First-principles data

| formula | symmetry | case | theory | remark | result |
|---|---|---|---|---|---|
| ordered BaAs₂.₅P₀.₅ | No. 8 | - | HSE | - | Debye characteristic temperature from elastic data 227.1 K |
| ordered Rb₂S₀.₅Se₀.₅ | No. 166 | - | GGA-PBEsol | - | lowest optical-branch frequency at the BZ center (negative for an imaginary mode) 43.83 cm-1 |
| intermetallic Mg₂ScCu | No. 139 | (100)-oriented surface, thickness t = 11.1 Å | r²SCAN | - | average nearest-neighbor distance 2.764 angstrom; distance between the top and bottom atomic planes of the slab 9.042 angstrom; shortest interatomic contact 2.587 angstrom |
| Na2LiCoH6 | Fm-3m | (110) surface, 4.9 Å film | SOGGA | - | computed minimum direct band gap 2.070 eV |
| NbW₂S₄Te₂ | No. 8 | nanosheet, layer number N = 1 | HSE | - | workfunction 5.55 eV |
| PrGeSi | No. 74 | - | PBEsol+U | doubtful: the cells may differ in a second way, such as a distortion that only some of them made, so their differences needn't come from the stated change | magnetization M 0.68 μB/atom |
| In3AlN4 | Amm2 | neutral In vacancy (site 2 of 2), 32-atom cell, from the pure elements | GGA-PBEsol | - | E_form 6.19 eV |
| Ba₂Cu₄GeSb₃ | No. 115 | neutral missing Cu atom (v_Cu) (site 3 of 3), 30 atoms per supercell | AM05 | - | average DOS within approximately ±0.4 eV of the Fermi level 0.376 states/eV per atom |
| LaC8 | P6/mmm | (10-11) surface, 12.7 Å film | HSE | - | workfunction 1.83 eV |
| Sc₃In₃Al₂N₈ (scandium indium aluminum nitride) | No. 156 | neutral Sc-on-Al antisite (Sc_Al) (site 1 of 2), 32 atoms per supercell | DSH | - | computed maximum gap around the Fermi energy 3.296 eV; computed electronic gap between occupied and empty levels 3.296 eV |
| Co2NiAl | I-4m2 | (100) surface, 9.1 Å film | r²SCAN | - | magnetization M 0.83 μB/atom |
| scandium tantalate (ScTaO₄) | No. 4 | N atom occupying an O lattice site (N_O) (site 4 of 4), x_N = 12.5% | r²SCAN | - | lattice constant a 5.027 angstrom; unit-cell parameter b 5.082 angstrom; cell length c 5.321 angstrom; per-atom volume change ΔV/V_0 2.173 % |
| intermetallic TiWRu₃Co₃ | No. 99 | Hf atom occupying a Ti lattice site (Hf_Ti), 1 out of 4 | GGA-PBEsol | - | average DOS within approximately ±0.4 eV of the Fermi level 1.121 states/eV per atom |
| CoSeBr | P-1 | - | HSE | - | computed maximum gap around the Fermi energy 1.879 eV; computed electronic gap between occupied and empty levels 1.879 eV |
| intermetallic Ta₄FeZn | No. 124 | (101)-oriented surface, thickness t = 7.8 Å | DFT-LDA | - | computed band gap E_g 0.00 eV |
| Ni₃Bi₂Te₂ (nickel bismuth telluride) | No. 12 | - | GGA-PBEsol | - | formation energy -0.16 eV per atom |